First-principles data

formula, space group, case, method, remark, result
Al2BiAs, I-42d, holes, r2SCAN + SOC, "The undoped crystal's own electrons and holes change the coefficient by 10 μV/K or more up to 10¹⁸ per cm³ at 900 K, and the second set's often at heavier doping and lower temperature too. Those values hang on the gap, and on giving electrons and holes the same relaxation time. r2SCAN usually makes a gap too narrow. HSE06 gives these bands a gap of 1.08 eV", highest power factor normalised by the relaxation time at room temperature 5.5 ×10¹⁰ W/(m K² s); highest power factor normalised by the relaxation time at 600 K 18 ×10¹⁰ W/(m K² s); highest power factor normalised by the relaxation time at 900 K 33 ×10¹⁰ W/(m K² s)
zircon-type scandium arsenate, I4_1/amd, electron carriers, HSE06 + SOC, -, Seebeck coefficient S at T = 600 K and doping concentration 1e+18 cm⁻³ -510 μV/K; Seebeck coefficient S at T = 600 K and doping concentration 1e+19 cm⁻³ -315 μV/K; Seebeck coefficient S at T = 600 K and doping concentration 1e+20 cm⁻³ -144 μV/K; Seebeck coefficient S at T = 600 K and doping concentration 1e+21 cm⁻³ -75 μV/K
Ag3Cr(NH3)6(CN)6·2H2O, P-1, -, r2SCAN+rVV10, -, rms vibrational amplitude of C in the a direction at 298 K 0.180 angstrom; r.m.s. amplitude of vibration of carbon parallel to the b axis at 298 K 0.195 angstrom; u_rms of C along c at 298 K 0.181 angstrom; rms vibrational amplitude of O in the a direction at 298 K 0.213 angstrom; r.m.s. amplitude of vibration of oxygen parallel to the b axis at 298 K 0.176 angstrom; u_rms of O along c at 298 K 0.194 angstrom
Y2(CN2)3 (yttrium carbodiimide), R-3c, holes in the valence band, HSE06 + SOC, -, Seebeck coefficient S at T = 900 K and doping concentration 1e+18 cm⁻³ 850 μV/K; Seebeck coefficient S at T = 900 K and doping concentration 1e+19 cm⁻³ 651 μV/K; Seebeck coefficient S at T = 900 K and doping concentration 1e+20 cm⁻³ 453 μV/K; Seebeck coefficient S at T = 900 K and doping concentration 1e+21 cm⁻³ 253 μV/K
YTiO3, Cc, at 600 K, r2SCAN+U, -, Λ_median of heat-carrying phonons 22 nm; median group speed of heat-conducting phonon modes 3.7 km/s; median τph (heat carriers) 5.3 ps
MgAu2F8, P2_1/c, -, r2SCAN meta-GGA, -, root-mean-square displacement of Mg along one axis at 298 K 0.109 angstrom; root-mean-square displacement of Au along one axis at 298 K 0.105 angstrom; root-mean-square displacement of F along one axis at 298 K 0.141 angstrom
cubic perovskite CsHgF3, Pm-3m, -, r2SCAN meta-GGA, -, static dielectric constant κ 11.8
BaAgBi, P63/mmc, -, r2SCAN + SOC, "The undoped crystal's own electrons and holes change the coefficient by 10 μV/K or more up to 10¹⁹ per cm³ at 300 K, up to 10¹⁹ at 600 K and up to 10²⁰ at 900 K, and the second set's often at heavier doping and lower temperature too. Those values, of which some even have their sign reversed, hang on the overlap, and on giving electrons and holes the same relaxation time. r2SCAN can close a real gap", intrinsic thermopower at room temperature -23 μV/K; intrinsic thermopower at 600 K -46 μV/K; intrinsic thermopower at 900 K -53 μV/K
MgGaAlSe4, I-4, electron carriers, HSE06 + SOC, -, highest power factor normalised by the relaxation time at room temperature 5.0 ×10¹⁰ W/(m K² s); highest power factor normalised by the relaxation time at 600 K 17 ×10¹⁰ W/(m K² s); highest power factor normalised by the relaxation time at 900 K 35 ×10¹⁰ W/(m K² s)
Mg4P6N12S, I-43m, holes in the valence band, HSE06 + SOC, "The holes are so heavy that they may hop rather than move in bands, which the calculation assumes", Seebeck coefficient S at T = 900 K and doping concentration 1e+18 cm⁻³ 876 μV/K; Seebeck coefficient S at T = 900 K and doping concentration 1e+19 cm⁻³ 677 μV/K; Seebeck coefficient S at T = 900 K and doping concentration 1e+20 cm⁻³ 479 μV/K; Seebeck coefficient S at T = 900 K and doping concentration 1e+21 cm⁻³ 279 μV/K
YMgScS4, Imma, at 300 K, r2SCAN meta-GGA, -, intragranular κ_lat along the a axis (grain size 100 nm) 4.0 W m⁻¹ K⁻¹; lattice thermal conductivity κL of an individual 100 nm crystallite along the b axis 4.7 W m⁻¹ K⁻¹; phonon thermal conductivity in the c direction inside one 100 nm grain 4.0 W m⁻¹ K⁻¹
Y5C, R-3m, -, r2SCAN meta-GGA, -, formation energy from the elements -0.18 eV per atom
Zn8Se7S, F-43m, at 600 K, r2SCAN meta-GGA, -, Λ_median of heat-carrying phonons 80 nm; median group speed of heat-conducting phonon modes 2.2 km/s; median τph (heat carriers) 29 ps
GeNb2O6, Cc, -, r2SCAN meta-GGA, -, static dielectric constant κ 36.7
Ba2LaAlTe5, Cmc2_1, -, r2SCAN+rVV10, without LO-TO splitting, highest Γ-point phonon frequency 344 cm^-1
CdZnSe2, Cm, -, r2SCAN and r2SCAN+rVV10, -, refractive index for light polarized at θ = 86° from z and φ = 0° from x 2.544; nb 2.545; refractive index for light polarized at θ = 4° from z and φ = 180° from x 2.562